Compound & Space group & System & Theory & Remark & Result \\
\hline
NaFe(SO₄)F·2H₂O(101) & P2₁/m, monoclinic & 2 H termination above 2 H, 2 O, O and NaS & r²SCAN+U & - & magnetization integrated within the sphere around each topmost Fe atom 3.45 Bohr magnetons \\
Bi4Ti3O12 & Aea2 & O vacancy, site 8b at 0.06 0.18 0.44, in the growth that favours it most & r²SCAN with HSE06 band edges & further charges may be stable; By its imaginary polar vibration the perfect crystal would distort at 0 K, and these numbers are for the undistorted form & defect formation energy of the +2 charge state for EF at the valence band edge -3.28 eV; defect formation energy of the +1 charge state for EF at the valence band edge -0.11 eV; defect formation energy of the 0 charge state for EF at the valence band edge 2.71 eV \\
Zn₃In₂Se₆ & R3, rhombohedral & V_In, at (0, 0, 0.5), Wyckoff 3a & r²SCAN+rVV10 with HSE06 band edges & further charges may be stable & unpaired-electron count n_unp at a net charge of +2 1; unpaired-electron count n_unp at a net charge of +1 0.00; unpaired-electron count n_unp at a net charge of 0 1; unpaired-electron count n_unp at a net charge of -1 0.00; unpaired-electron count n_unp at a net charge of -2 1; unpaired-electron count n_unp at a net charge of -3 0.00 \\
InSb₂S₄Cl & C2/m, monoclinic & S_Cl & r²SCAN+rVV10 with HSE06 band edges & - & acceptor ionization energy (0/-) 0.01 eV; (0/-) thermodynamic transition level below the conduction band edge 2.19 eV \\
KNH₂SO₃(100) & Pbcm, orthorhombic & K termination above N & r2SCAN meta-GGA & - & surface energy 0.28 J/m2 \\
LiNbCl₆ & R-3, rhombohedral & Nb_Li & r²SCAN+rVV10 with HSE06 band edges & further charges may be stable; The perfect crystal gains by a distortion that a defect or a carrier set off in another calculation, so it is probably unstable at 0 K, and these numbers are for the undistorted form & unpaired-electron count n_unp at a net charge of +4 0.00; unpaired-electron count n_unp at a net charge of +3 1; unpaired-electron count n_unp at a net charge of +2 2 \\
RuAsTe & P21/c & interstitial H, in the growth that favours it most & r²SCAN with HSE06 band edges & - & formation energy (EF = Eg/2) 1.48 eV \\
Ba4Zr3O10 & I4/mmm & interstitial H & HSE06 hybrid DFT & - & (+/-) thermodynamic transition level above the valence band edge 3.34 eV; (+/-) thermodynamic transition level below the conduction band edge 1.35 eV \\
skutterudite IrAs₃ & - & S_As, optimal growth conditions for forming the defect & r²SCAN with HSE06 band edges & - & defect formation energy of the +1 charge state for EF at the valence band edge 0.96 eV; defect formation energy of the 0 charge state for EF at the valence band edge 0.94 eV; defect formation energy of the -1 charge state for EF at the valence band edge 1.02 eV \\
Zn₈TeSe₇ & F-43m, cubic & Co_Zn, site 16e, (x, y, z) = (0.13, 0.13, 0.13), μ limit with the lowest defect E_form & r²SCAN with HSE06 band edges & - & formation energy (EF = Eg/2) 0.19 eV \\
Ti6Mo2Zn & C2/m & (010) surface, ending in Ti6Mo2Zn over Ti6Mo2Zn & r2SCAN meta-GGA & - & isotropic surface stress f (tensile positive) 1.6 N/m \\
monoclinic HfO₂ & - & Y_Hf-Ca_Hf complex & HSE06 hybrid DFT & shallow levels aren't counted & q_min (most negative stable charge) -3 e \\
rutile MnO₂(100) & - & O termination above Mn & r²SCAN+U & - & surface energy 1.51 J/m2 \\
NaH & Fm-3m & (100) surface, ending in NaH over NaH & r2SCAN meta-GGA & - & surface energy 0.25 J/m2 \\
Sc₄SiS₂(001) & Cmcm, orthorhombic & a half layer of ScSi termination above Sc & r2SCAN meta-GGA & - & WF 3.57 eV \\
tri-α-PbO2-type ZnTa₂O₆(131) & - & 2 O termination above O, from the bulk band edges & r2SCAN meta-GGA & - & ionisation energy 7.91 eV \\